| formula | symmetry | method | result |
|---|---|---|---|
| monoclinic Hf2Sc3N4 | C2/m, monoclinic | DFT (r2SCAN) | calculated energy band gap 0.00 eV |
| KTa3S6 | P-62m | r2SCAN, from the optical spectrum | intraband plasma frequency 2.49 eV |
| Ca3BN3 | P4/mmm | hybrid DFT (HSE06) | calculated energy band gap 1.33 eV |
| rhombohedral SnTi3Y4O14 | R-3m, rhombohedral | MPB, on r2SCAN with the gap of HSE06 | minimum wavelength for anomalous GVD in a waveguide 635 nm |
| tetragonal BaC4O4 (barium squarate) | I4/mcm, tetragonal | r2SCAN+rVV10 | ρ 3.35 g cm⁻³; E_hull (compound itself excluded from the hull) 327 meV/atom; cohesive energy 6.23 eV atom⁻¹ |
| (131)-oriented orthorhombic GaNb3N surface | Cmcm, orthorhombic | DFT (r2SCAN) | E_surf 2.12 J/m^2 |
| monoclinic Ge2Te3 | C2/m, monoclinic | rev-vdW-DF2 | enthalpy of formation 0.05 eV atom⁻¹ |
| CaBi2O4 | C2/m | DFT (r2SCAN) | clamped-ion permittivity ε_∞ computed with the r2SCAN functional 4.68 |